Simulation summary

PtSSe [P3m1], N substituting for S (site 4 of 4), 8.33% N
functional: rev-vdW-DF2
DOS within ~0.4 eV of EF: 0.199 states/eV per atom

RuCuAg [I4mm], neutral C interstitial, 27-atom cell
functional: GGA-PBEsol
DOS within ~0.4 eV of EF: 0.786 states/eV per atom

TaC (tantalum carbide) [P63mc]
functional: GGA-PBEsol
DOS within ~0.4 eV of EF: 0.349 states/eV per atom

CSi3 [R3m]
functional: GFN1-xTB (tight binding)
remark: doubtful: it relaxed to a cell whose proportions differ from the given one's by over 8%
DOS within ~0.4 eV of EF: 0.120 states/eV per atom

Fe3CoPdNi intermetallic [P4mm], Al replacing Fe (site 5 of 6), dopant: Al, 8.33%
functional: GGA-PBEsol
DOS within ~0.4 eV of EF: 0.906 states/eV per atom
spin polarization near EF: -54.99 %
net spin magnetic moment per cell: 39.19 Bohr magnetons
max. atomic spin moment ms: 2.876 Bohr magnetons

NbP (niobium phosphide) [P-6m2], Cr replacing Nb, 5.56% Cr-doped, under +1.5% (0001) epitaxial strain
functional: GGA-PBE
DOS within ~0.4 eV of EF: 0.336 states/eV per atom

Ge, neutral monovacancy, calculated in a cell of 32 atoms
functional: GGA-PBE
DOS within ~0.4 eV of EF: 0.226 states/eV per atom

H-phase Ti2AlN
functional: LDA
DOS within ~0.4 eV of EF: 0.428 states/eV per atom

ordered Ta0.2Nb0.8N [Amm2]
functional: vdW-DF-cx
DOS within ~0.4 eV of EF: 0.144 states/eV per atom

HfN (hafnium nitride) [P63/mmc], Zr replacing Hf, 25% Zr-doped, under -3% (0001) epitaxial strain
functional: GGA-PBE
DOS within ~0.4 eV of EF: 0.289 states/eV per atom

Nb2CAs MAX phase, neutral As vacancy defect, calculated in a cell of 32 atoms
functional: r2SCAN+rVV10
DOS within ~0.4 eV of EF: 0.376 states/eV per atom

Co3Ga intermetallic [P63/mmc], Ge replacing Ga, sublattice concentration 1/6
functional: r²SCAN
DOS within ~0.4 eV of EF: 1.063 states/eV per atom
spin polarization near EF: -70.08 %
net spin magnetic moment per cell: 27.7 Bohr magnetons
max. atomic spin moment ms: 1.689 Bohr magnetons

CoPdTe4 [P2/m]
functional: GGA-PBEsol
DOS within ~0.4 eV of EF: 0.459 states/eV per atom

Ti3Ag intermetallic [P63/mmc], neutral Ti interstitial, calculated in a cell of 24 atoms
functional: GGA-PBEsol
DOS within ~0.4 eV of EF: 1.256 states/eV per atom

Hf2SiAs3 [P-4m2]
functional: r²SCAN
DOS within ~0.4 eV of EF: 0.281 states/eV per atom

Sr4Bi3 intermetallic [I-43d], In replacing Bi, dopant: In, 16.7%
functional: r²SCAN
DOS within ~0.4 eV of EF: 0.489 states/eV per atom

Nb4CN3 [Fmm2]
functional: WC
DOS within ~0.4 eV of EF: 0.347 states/eV per atom

MgCu2-type SrAl2 [Fd-3m], neutral Al vacancy defect, calculated in a cell of 48 atoms
functional: r²SCAN
remark: doubtful: the average over energy may be far from the value at the Fermi level itself, and can even change the other way
DOS within ~0.4 eV of EF: 0.499 states/eV per atom

Ga2GeSe [R3m]
functional: PBEsol+D3(BJ)
DOS within ~0.4 eV of EF: 0.161 states/eV per atom

ThRhAl [P31m]
functional: GGA-PBEsol
DOS within ~0.4 eV of EF: 0.656 states/eV per atom

B20 MnSi [P213], neutral Si on the Mn site, calculated in a cell of 32 atoms
functional: GGA-PBEsol
DOS within ~0.4 eV of EF: 0.736 states/eV per atom
spin polarization near EF: -22.89 %
net spin magnetic moment per cell: 12.51 Bohr magnetons
max. atomic spin moment ms: 0.966 Bohr magnetons

Si7C [R3]
functional: LDA
remark: doubtful
DOS within ~0.4 eV of EF: 0.145 states/eV per atom

SnSiGe2 [P3m1], Sb substituting for Sn, 11.1% Sb
functional: GGA-PBE
remark: doubtful
DOS within ~0.4 eV of EF: 0.163 states/eV per atom

ordered Hf0.6Zr0.4N [C2/m], Ti replacing Hf (site 2 of 2), sublattice concentration 1/9
functional: r²SCAN
DOS within ~0.4 eV of EF: 0.320 states/eV per atom

AgAl intermetallic [P-6m2], neutral Al interstitial, biaxial ε∥ = +0.8% on (0001), 36 atoms/cell
functional: LDA
DOS within ~0.4 eV of EF: 0.284 states/eV per atom

CoSi2 [I4/mmm], Ge substituting for Si, under +1% of biaxial strain in the (001) plane, 1 in 16
functional: GGA-PBEsol
DOS within ~0.4 eV of EF: 0.359 states/eV per atom

ordered Sn0.5Ge0.25Si0.25 [R3m]
functional: GGA-PBEsol
DOS within ~0.4 eV of EF: 0.203 states/eV per atom

ZrWSi (zirconium tungsten silicide) [P31m]
functional: GGA-PBEsol
DOS within ~0.4 eV of EF: 0.800 states/eV per atom

TiTa3Mo4 intermetallic [Cmm2], Hf replacing Mo (site 4 of 4), dopant: Hf, 12.5%
functional: GGA-PBEsol
DOS within ~0.4 eV of EF: 0.952 states/eV per atom

SrRuO3 [Cmcm], neutral H interstitial, 30-atom cell
functional: optB88-vdW
DOS within ~0.4 eV of EF: 0.631 states/eV per atom

TlAuP2 [R3m], neutral Au-on-P antisite (next to 1 Au and 3 Tl), 28-atom cell
functional: GGA-PBEsol
DOS within ~0.4 eV of EF: 0.501 states/eV per atom

NbS (niobium sulfide) [P-6m2]
functional: BLYP
DOS within ~0.4 eV of EF: 0.684 states/eV per atom